Computed values

RbAgThS<sub>3</sub> (Cmcm, orthorhombic) | r2SCAN + spin-orbit coupling | spin splitting of the valence band: 0.00 meV | VB spin-splitting coefficient α: 0.00 eV Å | energy separation of the spin-split conduction bands: 0.00 meV | spin-splitting coefficient α for conduction electrons: 0.00 eV Å
NaSnP (P3m1, trigonal) | r2SCAN + spin-orbit coupling | spin splitting of the valence band: 17 meV | energy separation of the spin-split conduction bands: 45 meV
RbInAl<sub>2</sub>Br<sub>8</sub> (R-3, rhombohedral) | r2SCAN + spin-orbit coupling | spin splitting of the valence band: 0.00 meV | VB spin-splitting coefficient α: 0.00 eV Å | energy separation of the spin-split conduction bands: 0.00 meV | spin-splitting coefficient α for conduction electrons: 0.00 eV Å
AuScO<sub>3</sub> (Cmmm, orthorhombic) | r2SCAN + spin-orbit coupling | spin splitting of the valence band: 0.00 meV | VB spin-splitting coefficient α: 0.00 eV Å | energy separation of the spin-split conduction bands: 0.00 meV | spin-splitting coefficient α for conduction electrons: 0.00 eV Å
Na3TaSe2S2 (Fmm2) | r2SCAN + spin-orbit coupling | spin splitting of the valence band: 0.00 meV | VB spin-splitting coefficient α: 0.05 eV Å | energy separation of the spin-split conduction bands: 6 meV | spin-splitting coefficient α for conduction electrons: 0.12 eV Å
Rb2CeI4Cl2 (C2/m) | r2SCAN + spin-orbit coupling | spin splitting of the valence band: 0.00 meV | VB spin-splitting coefficient α: 0.00 eV Å | energy separation of the spin-split conduction bands: 0.00 meV | spin-splitting coefficient α for conduction electrons: 0.00 eV Å
SrLaSi4N7 (P63mc) | r2SCAN + spin-orbit coupling | spin splitting of the valence band: 0.00 meV | energy separation of the spin-split conduction bands: 0.00 meV
K<sub>7</sub>NbP<sub>4</sub> (Pmn2<sub>1</sub>, orthorhombic) | r2SCAN + spin-orbit coupling | spin splitting of the valence band: 0.00 meV | energy separation of the spin-split conduction bands: 0.00 meV
Ag<sub>2</sub>H<sub>2</sub>P<sub>2</sub>O<sub>7</sub> (Fddd, orthorhombic) | r2SCAN + spin-orbit coupling | spin splitting of the valence band: 0.00 meV | VB spin-splitting coefficient α: 0.00 eV Å | energy separation of the spin-split conduction bands: 0.00 meV | spin-splitting coefficient α for conduction electrons: 0.00 eV Å
CsRh<sub>5</sub>S<sub>8</sub> (C2/m, monoclinic) | r2SCAN + spin-orbit coupling | spin splitting of the valence band: 0.00 meV | VB spin-splitting coefficient α: 0.00 eV Å | energy separation of the spin-split conduction bands: 0.00 meV | spin-splitting coefficient α for conduction electrons: 0.00 eV Å
ordered Mg<sub>0.2</sub>Cd<sub>0.8</sub>Se (R3m, rhombohedral) | r2SCAN + spin-orbit coupling | spin splitting of the valence band: 0.00 meV | energy separation of the spin-split conduction bands: 0.00 meV
LiCa<sub>2</sub>NSe (P4/mmm, tetragonal) | r2SCAN + spin-orbit coupling | spin splitting of the valence band: 0.00 meV | VB spin-splitting coefficient α: 0.00 eV Å | energy separation of the spin-split conduction bands: 0.00 meV | spin-splitting coefficient α for conduction electrons: 0.00 eV Å